Calculated properties

According to GGA-PBEsol, TaPtSi (tantalum platinum silicide) (space group P6_3mc) has a bulk modulus of 213 GPa.
At the GGA-PBEsol level, GeSi2 (space group P-3m1) shows a volume of 20.8 Å³ per atom.
At the r2SCAN+D3(BJ) level, 2H-tin(IV) sulfide (space group P-3m1) (+2.4% uniaxial strain along [11-20], other dimensions held) shows a lowest optical phonon at the zone centre (negative if imaginary) of 195.0 cm⁻¹.
According to GGA-PBEsol, NaInW2O8 (sodium indium tungstate) (space group P-3m1) has a hole mass (harmonic mean over directions) of 2.730 m_e, a shear modulus (Hill average) of 14.13 GPa, a Young's modulus (Hill average) of 38.18 GPa, an elastic constant C11 of 98.21 GPa and an elastic constant C12 of 55.07 GPa.